1. LaSeH [P-6m2, #187]: MACE-MPA-0+D3(BJ) (machine-learned potential) (remark: without LO-TO splitting) highest phonon wavenumber at q = 0 (without LO–TO splitting) 983 cm^-1
2. Pd2TiHfGe4 [P4mm, #99]: PBEsol B0 135 GPa
3. CrNb3C2N2 [P3m1, #156], spins alternating (0001) planes: PBEsol magnetization M 0.00 μ_B/atom
4. Sc2Ni2S7 [Fd-3m]: PBEsol E_f -0.99 eV atom⁻¹
5. Fe4Co3Pt2 [Imm2]: PBEsol cell volume per atom 12.0 A^3/atom
6. Bi2Sn3Se6 [P-31m, #162]: HSE06 (remark: doubtful: the cell's symmetry or starting geometry may have kept it from a lower structure) electronic DOS in a window of about ±0.4 eV centered on the Fermi energy 0.079 states/eV per atom
7. BaLaTi2O6 [P4/mmm], at 10 GPa: r2SCAN cell volume per atom 11.9 A^3/atom
8. In5Ru6P [Immm, #71]: HSE06 calculated band gap 0.00 eV
9. Al3Ga3InAs7 [R3m, #160], -0.75% biaxial strain in the (0001) plane: PET-OMat-S+D3(BJ) (machine-learned potential) cell volume per atom 23.4 A^3/atom
10. MoRuCo [P63/mmc], +2.25% uniaxial strain along [1-100]: r2SCAN ⟨ε⊥⟩ -0.612 %
11. CoNi4Nb [F-43m, #216]: PBEsol elastic stiffness c44 131.3 GPa, maximum spin magnetic moment on a single atom 1.390 μB, Poisson's ratio (Voigt–Reuss–Hill average) 0.280, polycrystalline longitudinal sound velocity 6.535 km/s, polycrystalline transverse sound velocity 3.612 km/s, θD from elastic constants 530.4 K
12. Al3Cu3Co [R3m, #160]: EAM (force field) (remark: doubtful: it relaxed to a cell whose proportions differ from the given one's by over 8%) cell volume per atom 13.9 A^3/atom
13. HfPtO4 [Cmmm], started as P2/m: rev-vdW-DF2 E_f -2.17 eV atom⁻¹
14. tetragonal NbKO3, +2% biaxial strain in the (110) plane: PBEsol E_strained − E_unstrained 7.024 meV/atom, mean biaxial stress (tension positive) 4.474 GPa
15. Al2Sr3O6 [I4/mmm, #139]: SevenNet-0 (machine-learned potential) E_f -2.94 eV atom⁻¹ [observed: Al2Sr3O6 (Pa-3): formation enthalpy -844.79 kcal/mol, or -3.3303 eV/atom (298 K)]
16. Mn3O [P6322, #182], on the lattice of Mn3N: rMS-RPBEl (remark: doubtful: the cells may be in different spin or electronic states, so their differences needn't come from the stated change) magnetization M 1.29 μ_B/atom